Computed values

zirconium monochloride in P-3m1, #164; r2SCAN+rVV10; density of states at the Fermi level 0.40 per eV per atom
C10H28Cl4N4O4 in P-1, #2; r2SCAN+rVV10; volume 9.3 Å³/atom
NaMgRuCl6 in P-31c; r2SCAN meta-GGA; abs(C_Q) for Mg 1.49 MHz; highest pure quadrupole resonance frequency of magnesium 0.446 MHz; principal EFG component V_zz at the Ru site 18.3 ×10²¹ V/m²; EFG asymmetry (Ru) 0.03; abs(C_Q) for Ru 204 MHz; highest pure quadrupole resonance frequency of ruthenium 61.1 MHz
V4OF11 in C2, #5; r2SCAN+U; effective mass of holes in a direction inclined at 12° to [10−1] 6.6 m₀; hole effective mass along b 10 m₀; effective mass of holes in a direction inclined at 16° to [101] 25 m₀
TaNb6Ru in I4/mmm; r2SCAN meta-GGA; 400–700 nm absorption cross section per volume of a sphere in water in the small-particle limit 11 μm²/μm³; 700–1350 nm absorption cross section per volume of a sphere in water in the small-particle limit 3.2 μm²/μm³
Ca2PdZn7 in P-4m2, #115; r2SCAN meta-GGA; volume 18.4 Å³/atom
C13H13BrO3 in Cc, #9; r2SCAN+SOC; spin-splitting energy ΔE (VB) 0.00 meV; spin-orbit-induced spin splitting in the conduction band 0.00 meV
Y3AuGa3 in C2/m, #12; r2SCAN meta-GGA; C11 153 GPa; C12 51.9 GPa; C13 44.3 GPa; C22 148 GPa; C23 54.9 GPa; C33 137 GPa